DFT results

crystal & case & theory & remark & result \\
\hline
GaF3(01-12) at its fivefold site & reaction Ga* + 3 F* + 2 PMe3(g) → Ga vacancy + GaF3(PMe3)2(g) at a top Ga atom (originally bonded to 5 F), 2.01 nm² cell & rev-vdW-DF2//r2SCAN+rVV10 & not checked against measurements & ΔE$_{overall}$ per atom removed 1.41 eV \\
thermal atomic layer deposition of iridium on the Ir(111) surface from Ir(EtCp)(chd) followed by H$_2$O$_2$ & doses: 10 Pa for 2 s then 100 Pa for 10 s, with 5 s purges, chd: 1,3-cyclohexadiene & a mean-field microkinetic model on optB88-vdW//rev-vdW-DF2 (worse than guessing on published processes) & this model missed its lab check; the model has no sink for the precursor's carbon, so any that stays limits growth & ALD window start temperature (temperature scan 50 to 400 °C) 300 °C \\
amorphous Ta$_2$O$_5$ film surface with an areal OH density of 4.7/nm² & reaction O-H* + Ru(tmm)(CO)3 → O-Ru(CO)3(tmm·H)* (Ru(tmm)(CO)3 = tricarbonyl(trimethylenemethane)ruthenium) at a full inhibitor layer of (dimethylamino)trimethylsilane (bound by SiMe3(NMe2) + H* → SiC3H9* + C2H7N; 3.9 per nm²), surface cell area 1.27 nm², p = 10 Pa & transition-state theory on rev-vdW-DF2//r2SCAN+rVV10 & not checked against measurements; a structure isn't fully relaxed; from a constrained structure, not a true saddle; one patch of a glass that a learned potential made; the final products' energy is unknown; the slab has a lower form; with estimated vibrations & log10 of the net rate per site in s⁻¹ at 150 °C, for this reaction in the absence of competing ones -69.9; log10 of the net rate per site in s⁻¹ at 250 °C, for this reaction in the absence of competing ones -56.6; log10 of the net rate per site in s⁻¹ at 350 °C, for this reaction in the absence of competing ones -47.7 \\
polar orthorhombic (Pca21) Hf$_{0.5}$Zr$_{0.5}$O$_2$ with Gd on 6.25% of the cation sites and compensating vacancies on 1.56% of the O sites & ε = -1% (biaxial), (111) film, Hf$_{15}$Zr$_{15}$Gd$_2$O$_{63}$ SQS supercell, uniform P reversal, spacer and polar layers trading places & r2SCAN+rVV10 & - & mean anion displacement between the two polarization states, relative to the cations 0.555 Å; path-averaged Z* per anion -1.96 e \\
SiN(CH$_3$)$_2$ on Si-terminated HfSi(210) (b < c < a setting) & - & optB88-vdW//rev-vdW-DF2 & the same calculation in rev-vdW-DF2 missed its lab check & formation energy relative to CH$_4$(g), NH$_3$(g), SiH$_4$(g) and H$_2$(g) 0.58 eV \\
disordered RuO2 layer on Ru(0001), with 3.8 OH per nm² (a model of ruthenium's native oxide) versus amorphous SiO2 with 4.1 OH per nm² & initial uptake of tricarbonyl(trimethylenemethane)ruthenium with no inhibitor, precursor supplied at 10 Pa & transition-state theory on r2SCAN+rVV10 (no better than guessing on published processes) & this method missed its lab check on sticking probabilities; first steps on ideal surfaces, not a film's selectivity; one patch of a glass that a learned potential made; the limits are for a further step that takes 1 s or no time; the reference surface relaxed to a lower form; the slab has a lower form; this approach missed its lab check on selectivity; uptake on oxidised Ru may be too low & lower end of the estimated range of log10 of the oxidised Ru versus SiO$_2$ uptake-rate ratio at 250 °C 1.2; lower end of the estimated range of log10 of the oxidised Ru versus SiO$_2$ uptake-rate ratio at 350 °C -1.0; upper end of the estimated range of log10 of the oxidized Ru to SiO$_2$ uptake rate ratio at 250 °C 4.0; upper end of the estimated range of log10 of the oxidized Ru to SiO$_2$ uptake rate ratio at 350 °C 5.4 \\
a free-standing (101) film of 8 cation layers cut from polar orthorhombic (Pca21) Hf0.5Zr0.5O2 & polar axis c, Hf and Zr in alternate planes, with 2 H2O taken up on each face per 37 Å² cell & r2SCAN+rVV10 & not checked against measurements; it may have no barrier to the lower form; only metastable & layer-resolved ECoN, cation layer 7 from the positive (P+) polar surface 6.7; layer-resolved ECoN, cation layer 8 from the positive (P+) polar surface 5.8 \\
amorphous SiO$_2$ with 4.1 Si-CH$_3$ groups/nm² & surface C atom (bonded to 3 H, and to O of the adsorbate; 0.5 Å above the adsorbate-free surface's top heavy atom) beside reacted O2 (turned into CH3O2 (with CH3 from the slab, on Si)), at a coverage of 0.69/nm² & PBEsol ΔSCF on r2SCAN+rVV10 geometries & its lab check passed, but had no case like this; one small patch, and a learned potential made the glass; other products may be lower & C 1s core-electron binding energy (CEBE) from the adsorbate-free substrate's vacuum level on a scale anchored to one measured line 291.73 eV \\